DFT results

ScAgSe₂ (P-42₁m, No. 113), chlorine-on-selenium substitution, 1 of 16 replaced | DFT (r2SCAN) | a-axis lattice constant: 6.636 Å | cell parameter along the c axis: 3.995 Å | avg. dopant–NN distance (5 neighbors): 2.895 Å | relative change in mean atomic volume: 0.299 %
Pt₂Ag (P2₁/m, No. 11), (1 0 0) slab, t_film = 8.1 Å | DFT (r2SCAN) | WF: 4.78 eV